crystal, system, functional, remark, result
SiO2 glass of ordinary density modelled by the bond-switching method, "one triplet O2 molecule, site of lowest insertion energy in one supercell, nearest atom of the unperturbed glass 3.07 Å from its center, tightest contact O–O 2.97 Å", PBE0-D3(BJ) on r2SCAN+rVV10 geometries, not checked against measurements; the glass is a bond-switching model; the search can miss sites where the gas takes an electron or reacts, "incorporation energy E_inc (free-gas reference, negative means bound) -0.20 eV"
c-silicon, "gallium at a substitutional site next to carbon at an interstitial site, spin-polarized, total moment 1 μB at charge state 0 and 0 μB at charge state -1, not the lowest-energy structure but a metastable one at charge state 0", DFT (r2SCAN), "from an extrapolated curve; such barriers missed their lab check, and real ones can be far lower", "classical hole trapping barrier from configuration-coordinate potential energy curves, defect charge -1 before capture 0.55 eV"